Calculated properties

Within DD-PBE0, oxygen interstitial (O_i) in a-In-Ga-Zn-O with In:Ga:Zn = 5:1:6 (at a site where it rests at charge 0 as a peroxide ion, with O bonded to Ga at 1.88 Å, In at 2.37 Å, and O bonded to Zn at 2.01 Å, Zn at 2.12 Å, In at 2.36 Å) (remark: a learned potential made the glass; not checked against measurements, and a related check on crystals missed; a single hole may be bound too weakly; one site in one model; includes a lasting rearrangement of the glass) is found to have an effective correlation energy U of 0.26 eV. Within DFT-PBEsol, polar orthorhombic ZrO₂ (space group 29) with cation-site Lu at 12.5% and compensating O vacancies on 3.12% of the O sublattice (zero stress, one Zr₂₈Lu₄O₆₂ SQS supercell, coherent switching path through the t-phase) (remark: the same calculation in r2SCAN+rVV10 missed its lab check; real films switch at far lower fields) is found to have an Ec (intrinsic, max. path slope, forward) of 7.2 MV/cm and a backward-switching intrinsic Ec, from the steepest gradient of the energy–polarization path of 8.0 MV/cm. Within PBE0-D3(BJ)//ωB97X-D3(BJ), the reaction AlH₃(g) + e⁻ → AlH₂⁻(g) + H(g) (remark: not checked against measurements) is found to have a reaction threshold energy from thermochemistry at 0 K of 2.38 eV. Within DFT-r2SCAN, Ir at an interstitial site in α-Al₂O₃ (total magnetization (μB): 1 for q = +2, 0 for q = +1) (remark: such energies were too low in their lab check) is found to have an Eem for electron capture at q = +2 (vertical, if radiative) of 1.47 eV, a vertical optical ionization energy, electron to the conduction band, initial charge state +1 of 5.26 eV, a classical (Franck-Condon) emission energy for radiative hole capture at charge +1 of 1.89 eV and a vertical hole photoionization energy of the defect in charge state +2 of 5.68 eV. The reaction SiHCl* → SiH* + Cl* (decomposition of an adsorbed fragment; the group's Cl moves to a surface Si atom that is two bonds from its site) bridging the two atoms of one dimer (Si and Si) on otherwise clean Si(001)-(2×1) surface (slab model with a 2.36 nm² lateral cell) was studied in transition-state theory on HSE06-D3(BJ)//r²SCAN+rVV10 (remark: r2SCAN+rVV10 missed its lab check on barriers), where its log10 of the rate constant in s⁻¹ at 400 °C equals 6.3, its log10 of the rate constant in s⁻¹ at 600 °C equals 7.7, its log10 of the rate constant in s⁻¹ at 800 °C equals 8.6 and its log10 of the rate constant in s⁻¹ at 1000 °C equals 9.2. Within DFT-r2SCAN, interstitial Cu (Cuᵢ) diffusion in beta-Ga₂O₃ (space group C2/m) (path: the lowest for long-range travel along one line, charge +2) (remark: a rival form or path lies close; the supercell may bias an open shell's anisotropy; not checked against measurements) is found to have a migration barrier at a hydrostatic volumetric strain of -1.5% of 0.186 eV, a migration barrier at a hydrostatic volumetric strain of +1.5% of 0.221 eV, a migration barrier Em (ε_biaxial = +2%, (001) plane) of 0.089 eV, a diffusion barrier under uniaxial [100] loading, strain -1% of 0.230 eV and a diffusion barrier under uniaxial [100] loading, strain +1% of 0.173 eV. Within RPBE//rev-vdW-DF2, adsorbed CH₃NH₂ on the Ru/Si-terminated (110) surface of CsCl-type RuSi (remark: the same calculation in rev-vdW-DF2 missed its lab check on binding energies) is found to have a harmonic free energy of adsorption at 10 Pa and 200 °C of 0.77 eV, a harmonic free energy of adsorption at 10 Pa and 300 °C of 1.02 eV and a harmonic free energy of adsorption at 10 Pa and 400 °C of 1.26 eV. w-AlN:Sc with Sc at 8.33% of cation sites ((0001) film, equibiaxial strain -2%, one SQS realization, cell contents Al₄₄Sc₄N₄₈) was studied in DFT-r2SCAN (remark: the same calculation in r2SCAN+rVV10 missed its lab check), where its thickness coupling coefficient kt² equals 4.7 %. An In atom (bonded to 5 O; 3.03 Å from the defect) at interstitial H (charge -1; as H on metal; nearest metals Zn at 1.7 Å, In at 1.9 Å, In at 2.6 Å, Zn at 2.7 Å and In at 3.0 Å) in amorphous mixed oxide of indium, gallium and zinc in the atomic proportions 2:1:1 was studied in LAK on r²SCAN geometries (remark: such values missed their lab check, which had only other elements; a learned potential made the glass; usually not the lowest form at this charge), where its ¹¹⁵In quadrupole coupling C_Q (eQV_zz/h) equals 205 MHz. gaseous IrHF⁺ (triplet, cation of: fluorohydridoiridium) was studied in ωB97M-V//ωB97X-D3(BJ) (remark: the singlet is spin-contaminated, so the true gap is probably about twice this), where its singlet–triplet electronic energy gap (ES − ET) equals 0.30 eV. Within transition-state theory on r²SCAN+rVV10, the reaction N-H* + MoO2(acac)2 → N-MoO2(acac)* + Hacac (MoO2(acac)2 = bis(acetylacetonato)dioxomolybdenum) at a full inhibitor layer of acetic acid (bound by AcOH + NH2* → C2H3O2* + NH3; 4.3 per nm²), less one molecule per cell, on a-Si₃N₄ slab terminated by NH₂ (4.3 nm⁻²) and NH (4.3 nm⁻²) (1.16 nm² supercell, gas pressure 10 Pa) (remark: not checked against measurements; crowded by its periodic images; its edge-sharing tetrahedra may be unusually reactive; one patch of a glass that a learned potential made; the slab has a lower form; with estimated vibrations) is found to have an Ea(from adsorbed state, 250 °C) in the Arrhenius rate law of 1.28 eV, a log₁₀ of the Arrhenius prefactor for the surface reaction starting from the adsorbed state, in s⁻¹, at 250 °C of 10.7 and a log10 of the first-order rate constant for reaction of the adsorbed species, in s⁻¹, at 250 °C of -1.6. wurtzite AlN with Mg on 8.33% of the cation sites and Ti on 8.33% of the cation sites ((0001) film at 0% biaxial strain, one quasi-random Al40Mg4Ti4N48 cell) was studied in r²SCAN+rVV10, where its average effective coordination number of Al equals 4.0, its average bond distance of Al to its bonded neighbors equals 1.891 Å, its average effective coordination number of Mg equals 4.0, its average bond distance of Mg to its bonded neighbors equals 2.043 Å, its average effective coordination number of Ti equals 3.9 and its average bond distance of Ti to its bonded neighbors equals 1.923 Å. Ti (space group P6₃/mmc) (tensile axis ∥ [101̄0], all other σij = 0) was studied in DFT-r2SCAN (remark: in r2SCAN the structure is unstable, or nearly so, even before it's strained; run without spin, though a magnetic state lies lower at the highest stress), where its stored elastic energy at 15% elongation equals 111.4 meV atom⁻¹, its stored elastic energy at 17.5% elongation equals 139.8 meV atom⁻¹, its stored elastic energy at 20% elongation equals 169.0 meV atom⁻¹, its stored elastic energy at 22.5% elongation equals 197.7 meV atom⁻¹ and its stored elastic energy at 25% elongation equals 224.8 meV atom⁻¹. Within DFT-r2SCAN, an O atom (bonded to 3 In; 3.31 Å from the defect) at an O vacancy (charge +2; the missing O was bonded to 4 In; nearest metals In at 2.2 Å, In at 2.5 Å, In at 2.6 Å, In at 2.6 Å and In at 3.7 Å) in amorphous mixed oxide of indium, gallium and zinc in the atomic proportions 10:1:1 (remark: such values missed their lab check; a learned potential made the glass) is found to have a ¹⁷O QCC (C_Q) of 5.44 MHz and an electric field gradient asymmetry parameter of 0.60. the gas-phase dissociative ionization e⁻ + NtBu → tBu⁺ + N + 2 e⁻ (parent molecule: tert-butylnitrene) was studied in PBE0-D3(BJ)//ωB97X-D3(BJ) (remark: not checked against measurements), where its reaction threshold energy from thermochemistry at 0 K equals 9.85 eV. Cl trapped at a vacancy in Mo (space group Im-3m) (Cl next to 9 Mo, including the vacancy's formation, Cl taken from HCl with release of H2) was studied in RPBE on rescaled r²SCAN geometries (remark: not checked against measurements), where its solution energy E_sol excluding zero-point energy equals 4.23 eV and its solution energy including r2SCAN zero-point energy equals 4.22 eV.